Computed values

GFN1-xTB (tight binding) gives Al4NP2As in Cm a bulk modulus of 72 GPa.

DFT (PBEsol) gives Ca4ZnSe5 in I-4m2, tetragonal a bulk modulus of 38 GPa.